DFT results

pre-reaction complex of the gas-phase protonolysis CoCl2 + HN(CH3)2 → Co(N(CH3)2)Cl + HCl, quartet
functional: PW6B95-D3(BJ)//ωB97X-D3(BJ)
remark: not checked against measurements
enthalpy at 298 K relative to the separated reactants: -128.4 kJ/mol

aqueous [Mo(H3SiO4)(OH)3(H2O)], trigonal bipyramidal, triplet, ligand bound by 1 O, protonated at O ×3; ligand, in any protonation state: silicate
functional: ωB97M-V/SMD//B3LYP-D4 with 12 explicit outer waters
total intrinsic atomic orbital charge on the outer waters: 0.20 e

amorphous InGaZnO4, O atom (bonded to 1 In and 2 Ga; 3.03 Å from the defect) at an O vacancy with one H 3.5 Å away (charge -1; as H on metal; the missing O was bonded to 3 In and 1 Ga; the metals nearest to the vacant site are In at 1.6 Å, In at 1.8 Å, In at 2.2 Å, Zn at 3.5 Å and Ga at 3.6 Å)
functional: r²SCAN
remark: not checked against measurements; a learned potential made the glass; metals trap two of the electrons, and in HSE06 such forms are almost never as stable as charge +1; without the cell's charged background, about 0.2 eV higher per unit of positive charge; with the core hole its sign may differ
initial-state O 1s binding-energy shift (relative to its element's mean in the defect-free film): 0.20 eV
initial-state O 1s binding-energy shift (relative to the same atom without the defect): 0.11 eV

HfN [Fm-3m], vacancy-assisted palladium migration, on N's site, paired with a vacancy of N, rich limits set by the pure elements or spontaneous vacancies, ignoring other compounds
functional: RPBE on r2SCAN geometries
remark: the same calculation in r2SCAN missed its lab check; diffusion in real samples may be far faster
activation energy of diffusion with equilibrium vacancies (Hf-rich): 2.99 eV
activation energy of diffusion with equilibrium vacancies (N-rich): 3.75 eV

diamond cubic Si [Fd-3m], defect pair of a carbon interstitial defect and zinc on a lattice site, net spin 0 μB at charge 0 and 1 μB at charge -1, in a metastable form at charge 0
functional: DD-r2SCAN
remark: the same atoms are lower as another defect
mass-weighted displacement ΔQ between the charge states (0/-1): 0.79 amu^½ Å
largest displacement of an atom between the charge states (0/-1): 0.10 Å

corundum (Al2O3), defect pair of a zinc-for-aluminum substitution and a carbon-for-oxygen substitution, charge -1, spin 1, about C1 symmetry, nucleus: O with 3 Al at 1.81 to 1.97 Å and 1 Zn at 2.16 Å, 2.64 Å from the atom with the most spin
functional: HSE06
net p spin on the atom (in its PAW sphere): 0.059 electrons

complex formed between Ga(CH3)3 and NH2 prior to the gas-phase abstraction yielding Ga(CH2)(CH3)2 and NH3, doublet
functional: ωB97X-D3(BJ)
entropy at 298 K and 1 bar relative to the separated reactants: -120.9 J/(mol K)
Ga-N distance (additional bond between the two reactants): 1.84 Å
Ga-N Mayer bond order (additional bond between the two reactants): 1.12
total Hirshfeld charge on the first reactant's atoms: 0.20 e
net spin population on the first reactant's atoms: 0.93

silver-doped tetragonal HfO2 (space group P42/nmc) with Ag on 6.25% of its cation sites and compensating vacancies on 4.69% of its O sites, stress-free, one quasi-random Hf30Ag2O61 cell
functional: r²SCAN
remark: the same calculation in r2SCAN+rVV10 missed its lab check; the tetragonal cell is distorted, and is tetragonal only on average
mean static permittivity (at fixed strain): 30.2
lowest principal static permittivity (at fixed strain): 22.7
middle principal static permittivity (at fixed strain): 26.2
highest principal static permittivity (at fixed strain): 41.7